MnAl2Pb3 (R-3c); DFT-PBE; average volume per atom 24.8 Å³ per atom
CGaMo2 MAX phase, biaxial ε∥ = +2.4%, (0001) plane; PET-OMAD-S (machine-learned potential); average volume per atom 13.3 Å³ per atom
C3Ge2Pb (P3m1); DFT (LDA); D(E) averaged from about 0.2 eV below to about 0.2 eV above EF 0.189 states/eV per atom
Ge2Mg8SiSn (I4/mmm); DFT (r2SCAN); average volume per atom 22.5 Å³ per atom
B2 iron monosilicide; DFT-PBE; mean Fermi speed 2.485 10⁵ m/s
antifluorite disodium oxide, biaxial ε∥ = +1.6%, (110) plane; DFT-PBEsol; energy relative to the unstrained structure 1.967 meV/atom; mean in-plane stress σ∥ (positive = tensile) 1.488 GPa
NbO8Ta2Ti (Immm); TPSS; calculated bandgap energy 0.00 eV
C6SiTa5Ti2 (R3m), fixed Ta5V2C6Si cell; DFT-PBEsol; calculated bandgap energy 0.00 eV
Se4Ti3 (C2/m), +3% shear, axes [001] and [010]; DFT (r2SCAN); D(E) averaged from about 0.2 eV below to about 0.2 eV above EF 0.567 states/eV per atom; degree of spin polarisation around EF 46.03 %; maximum local spin moment 1.178 μ_B; energy relative to the unstrained structure 2.490 meV/atom; σ_shear 1.311 GPa
In2O6SnZr (R32); DFT (r2SCAN); heat of formation -1.99 eV atom⁻¹
trigonal tellurium (P3221); DFT (r2SCAN); Hill shear modulus 11.45 GPa; Hill-averaged Young's modulus 27.86 GPa; elastic stiffness constant C11 20.86 GPa; elastic stiffness constant C12 5.40 GPa; elastic stiffness constant C13 16.67 GPa [observed: shear modulus 16.7 GPa (polycrystal, 298 K), Young's modulus 41 GPa, C11 32.7 GPa (trigonal, single crystal), C12 9.1 GPa (single crystal), C13 24.9 GPa (trigonal, single crystal, 298 K)]
C3Hf2NZr2 (R-3m), biaxial ε∥ = +1.2%, (0001) plane; DFT (r2SCAN); D(E) averaged from about 0.2 eV below to about 0.2 eV above EF 0.154 states/eV per atom
TiNbCu4 (Amm2), -0.5% biaxial strain in the (001) plane; PET-OMat-S (machine-learned potential); average volume per atom 13.7 Å³ per atom
Ba2O9Sn3Sr (P4/mmm); DFT (r2SCAN) (remark: doubtful); direction-averaged hole mass mh (harmonic mean) 1.312 mₑ
cubic aluminum antimonide; PET-MAD-S 1.6 (machine-learned potential); total-energy difference E − E_P1 -383.3 meV/atom
PdAuSn8 (C222), +2% biaxial strain in the (001) plane, other dimensions held; DFT-PBEsol; mean in-plane stress σ∥ (positive = tensile) 2.576 GPa